orthorhombic NiCu2Al3 in #65
functional: r2SCAN meta-GGA
mean Bader basin volume (Ni): 18.9 Å³
mean Bader basin volume (Cu): 16.2 Å³
mean Bader basin volume (Al): 8.0 Å³

monoclinic CsK5At6 in #12
functional: r2SCAN+rVV10
mean Bader basin volume (Cs): 40.9 Å³
mean Bader basin volume (K): 23.9 Å³
mean Bader basin volume (At): 69.9 Å³

monoclinic TlEu(CO3)2 in #15
functional: r2SCAN meta-GGA
mean Bader basin volume (Tl): 28.3 Å³
mean Bader basin volume (Eu): 15.1 Å³
mean Bader basin volume (C): 3.1 Å³
mean Bader basin volume (O): 15.1 Å³

cubic ScPdAgAl in #216
functional: r2SCAN meta-GGA
mean Bader basin volume (Sc): 10.4 Å³
mean Bader basin volume (Pd): 23.3 Å³
mean Bader basin volume (Ag): 21.4 Å³
mean Bader basin volume (Al): 12.0 Å³

tetragonal Sc3Mg in #123
functional: r2SCAN meta-GGA
mean Bader basin volume (Sc): 21.5 Å³
mean Bader basin volume (Mg): 28.0 Å³

tetragonal Pt4Cu3Si in #139
functional: r2SCAN meta-GGA
mean Bader basin volume (Pt): 17.1 Å³
mean Bader basin volume (Cu): 10.0 Å³
mean Bader basin volume (Si): 9.0 Å³

monoclinic FrHgF4 in #15
functional: r2SCAN meta-GGA
mean Bader basin volume (Fr): 39.8 Å³
mean Bader basin volume (Hg): 17.0 Å³
mean Bader basin volume (F): 16.5 Å³

orthorhombic HfCuIn in #63
functional: r2SCAN meta-GGA
mean Bader basin volume (Hf): 16.6 Å³
mean Bader basin volume (Cu): 15.8 Å³
mean Bader basin volume (In): 21.1 Å³

cubic Fr2CeAgI6 in #225
functional: r2SCAN+U
mean Bader basin volume (Fr): 49.8 Å³
mean Bader basin volume (Ag): 20.8 Å³
mean Bader basin volume (Ce): 22.1 Å³
mean Bader basin volume (I): 53.4 Å³

orthorhombic Fr2CaTe2 in #72
functional: r2SCAN+rVV10
mean Bader basin volume (Fr): 49.7 Å³
mean Bader basin volume (Ca): 16.0 Å³
mean Bader basin volume (Te): 65.4 Å³

CaTaRh2 in P4/mmm
functional: r2SCAN meta-GGA
mean Bader basin volume (Ca): 13.6 Å³
mean Bader basin volume (Ta): 13.1 Å³
mean Bader basin volume (Rh): 23.3 Å³

NiRh18Zn10B8 in P4/mbm
functional: r2SCAN meta-GGA
mean Bader basin volume (Ni): 10.9 Å³
mean Bader basin volume (Rh): 15.2 Å³
mean Bader basin volume (Zn): 10.9 Å³
mean Bader basin volume (B): 6.6 Å³

cubic LaPt4Si12 in #204
functional: r2SCAN meta-GGA
mean Bader basin volume (La): 20.9 Å³
mean Bader basin volume (Pt): 23.6 Å³
mean Bader basin volume (Si): 14.9 Å³

Pt5GaBi in P4/mmm
functional: r2SCAN meta-GGA
mean Bader basin volume (Pt): 18.3 Å³
mean Bader basin volume (Ga): 10.1 Å³
mean Bader basin volume (Bi): 20.4 Å³

cubic Sr2BiNbO6 in #201
functional: r2SCAN meta-GGA
mean Bader basin volume (Sr): 17.3 Å³
mean Bader basin volume (Bi): 16.9 Å³
mean Bader basin volume (Nb): 8.9 Å³
mean Bader basin volume (O): 14.8 Å³

rhombohedral PdPt2In4 in #166
functional: r2SCAN meta-GGA
mean Bader basin volume (Pd): 21.1 Å³
mean Bader basin volume (Pt): 24.7 Å³
mean Bader basin volume (In): 19.4 Å³

Y4Ir in I4/m
functional: r2SCAN meta-GGA
mean Bader basin volume (Y): 25.8 Å³
mean Bader basin volume (Ir): 38.1 Å³

TiCoCuIn in F-43m
functional: r2SCAN meta-GGA
mean Bader basin volume (Ti): 10.7 Å³
mean Bader basin volume (Co): 15.5 Å³
mean Bader basin volume (Cu): 14.8 Å³
mean Bader basin volume (In): 17.4 Å³

tetragonal BaAuGa2Ge in #119
functional: r2SCAN meta-GGA
mean Bader basin volume (Ba): 25.8 Å³
mean Bader basin volume (Au): 26.6 Å³
mean Bader basin volume (Ga): 19.3 Å³
mean Bader basin volume (Ge): 23.1 Å³

monoclinic RbLaGeSe4 in #4
functional: r2SCAN+rVV10
mean Bader basin volume (Rb): 29.1 Å³
mean Bader basin volume (La): 22.1 Å³
mean Bader basin volume (Ge): 14.8 Å³
mean Bader basin volume (Se): 36.9 Å³

tetragonal NiRh2Ir in #99
functional: r2SCAN meta-GGA
mean Bader basin volume (Ni): 9.9 Å³
mean Bader basin volume (Rh): 13.7 Å³
mean Bader basin volume (Ir): 15.1 Å³

triclinic C10H8O2 in #2
functional: r2SCAN+rVV10
mean Bader basin volume (C): 8.7 Å³
mean Bader basin volume (H): 5.9 Å³
mean Bader basin volume (O): 17.9 Å³

trigonal SrBiPtO6 in #149
functional: r2SCAN meta-GGA
mean Bader basin volume (Sr): 17.8 Å³
mean Bader basin volume (Bi): 13.7 Å³
mean Bader basin volume (Pt): 11.7 Å³
mean Bader basin volume (O): 15.4 Å³

cubic Zr6AgIn in #200
functional: r2SCAN meta-GGA
mean Bader basin volume (Zr): 19.7 Å³
mean Bader basin volume (Ag): 27.4 Å³
mean Bader basin volume (In): 28.7 Å³